formula	space group	case	method	remark	E_vac − EF [eV]	experimental value
Fe2CoNi (110) surface	Pmmm	film 6.1 angstroms in thickness	LDA	-	4.98	-
CsCl-type GaCo (110) surface	-	film 16.3 angstroms in thickness	WC	-	4.93	-
LiFe2ZnAs2 (110) surface	Pmma	film 3.8 angstroms in thickness	PBEsol	doubtful	4.39	-
TaWMo	Fmm2	(010) surface, 6.8 Å film	PBEsol	-	4.83	-
delta′-NbN (10-10) surface	-	film 5.1 angstroms in thickness	PBEsol	-	3.63	NbN (phase not stated): work function 3.92 eV
LaCoSi	-	(100) film, about 8 Å thick (on the ordered crystal's own axes), with Sn for the outermost Si	PBEsol	-	3.20	-
WGe2 (100) surface	I4/mmm	film 11.6 angstroms in thickness	PBEsol	-	4.83	-
ordered Hf0.5Zr0.5Se1.25Te0.75	Pm	2D sheet, 2L	PBE+D3(BJ)	doubtful	4.88	-
HfTiC2	P4/mmm	(110) surface, 6.7 Å film	PBEsol	-	4.15	-
CuO	-	(101)-oriented film, roughly 8 angstroms thick	PBE+U	-	5.52	-
Mg5Au (10-10) surface	R32	film 4.6 angstroms in thickness	r2SCAN	-	3.58	-
BiSc3Se2Te3S	-	neutral Sc monovacancy (next to 3 Se and 3 Te) in a sheet, supercell of 20 atoms	PBE	doubtful	6.13	-
NiGaS2Br2	Pmm2	2D sheet, 1-layer	HSE06	doubtful: this k-mesh is coarse for a metal	6.07	-
Fe3Ge2 (11-20) surface	P-6m2	film 3.9 angstroms in thickness	PBEsol	-	4.69	-
MoN (10-10) surface	P6_3/mmc	film 4.9 angstroms in thickness	BLYP	-	4.02	MoN (phase not stated): work function 5.33 eV (capacitor top electrode material)
SnSi4C3Ge2 (11-20) surface	R3m	film 5.3 angstroms in thickness	PBE	-	4.47	-
HfNi3 (0001) surface	P6_3/mmc	film 12.9 angstroms in thickness	r2SCAN	-	4.75	-
Nb3VN4	P-6m2	(11-20) surface, 5.8 Å film	PBEsol	-	3.93	-
ordered TaW1.5Mo0.5 (010) surface	Cmm2	film 6.8 angstroms in thickness	optB88-vdW	-	5.04	-
B19 MoPt (001) surface	-	film 9.8 angstroms in thickness	r²SCAN+rVV10	-	5.24	-
ordered MoVSe1.5Te2.5	Pm	2D sheet, 1-layer	RPBE	doubtful	4.58	-
AlCu (100) surface	C2/m	film 17.3 angstroms in thickness	LDA	-	4.67	-
Co	Fm-3m	(111) surface, 16.0 Å film	PBE	-	5.08	Co (fcc, Fm-3m): work function 5 eV
HfTi3	Imm2	(100) surface, 6.0 Å film	PBE	-	2.58	-